DFT results

AlCo4 (I4/m, no. 87) was studied in r2SCAN, where its atomic volume equals 11.3 A^3/atom.